DFT results

MgCuSn2P4 (space group I-4, #82) | DFT-r2SCAN | plasma energy ħω_p 3.13 eV | root-mean-square Fermi velocity 4.47 ×10⁵ m/s | ρ_0λ product 23.5 ×10⁻¹⁶ Ω m² | minimum plasma energy ħω_p 3.03 eV | largest principal plasma frequency 3.18 eV | product of bulk resistivity and mean free path (ρ_0λ) along the optimal axis 22.7 ×10⁻¹⁶ Ω m²
WFe4Ge (space group Imma) | DFT-r2SCAN | plasma energy ħω_p 2.36 eV | root-mean-square Fermi velocity 2.30 ×10⁵ m/s | ρ_0λ product 22.2 ×10⁻¹⁶ Ω m² | minimum plasma energy ħω_p 1.68 eV | largest principal plasma frequency 2.97 eV | product of bulk resistivity and mean free path (ρ_0λ) along the optimal axis 15.5 ×10⁻¹⁶ Ω m²
MoMn2GeN (space group P4/mbm, #127) | DFT-r2SCAN | plasma energy ħω_p 3.08 eV | root-mean-square Fermi velocity 3.01 ×10⁵ m/s | ρ_0λ product 16.5 ×10⁻¹⁶ Ω m² | minimum plasma energy ħω_p 2.78 eV | largest principal plasma frequency 3.23 eV | product of bulk resistivity and mean free path (ρ_0λ) along the optimal axis 15.4 ×10⁻¹⁶ Ω m²
TaNi2Au (space group I-4m2, #119) | DFT-r2SCAN | plasma energy ħω_p 3.65 eV | root-mean-square Fermi velocity 3.19 ×10⁵ m/s | ρ_0λ product 14.2 ×10⁻¹⁶ Ω m² | minimum plasma energy ħω_p 2.04 eV | largest principal plasma frequency 4.23 eV | product of bulk resistivity and mean free path (ρ_0λ) along the optimal axis 10.9 ×10⁻¹⁶ Ω m²
HfPd (space group Cmcm, #63) | DFT-r2SCAN | plasma energy ħω_p 3.63 eV | root-mean-square Fermi velocity 4.07 ×10⁵ m/s | ρ_0λ product 16.8 ×10⁻¹⁶ Ω m² | minimum plasma energy ħω_p 3.44 eV | largest principal plasma frequency 3.88 eV | product of bulk resistivity and mean free path (ρ_0λ) along the optimal axis 14.8 ×10⁻¹⁶ Ω m²
BaPt2Zn3 (space group Cmcm, #63) | DFT-r2SCAN | plasma energy ħω_p 3.23 eV | root-mean-square Fermi velocity 4.32 ×10⁵ m/s | ρ_0λ product 22.5 ×10⁻¹⁶ Ω m² | minimum plasma energy ħω_p 2.69 eV | largest principal plasma frequency 3.49 eV | product of bulk resistivity and mean free path (ρ_0λ) along the optimal axis 19.5 ×10⁻¹⁶ Ω m²
Pd4PtZn5 (space group P4/mmm, #123) | DFT-r2SCAN | plasma energy ħω_p 7.13 eV | root-mean-square Fermi velocity 11.6 ×10⁵ m/s | ρ_0λ product 11.8 ×10⁻¹⁶ Ω m² | minimum plasma energy ħω_p 6.49 eV | largest principal plasma frequency 8.26 eV | product of bulk resistivity and mean free path (ρ_0λ) along the optimal axis 9.21 ×10⁻¹⁶ Ω m²
Dy4RhCd (space group F-43m, #216) | DFT-r2SCAN | plasma energy ħω_p 1.67 eV | root-mean-square Fermi velocity 1.94 ×10⁵ m/s | ρ_0λ product 37.1 ×10⁻¹⁶ Ω m²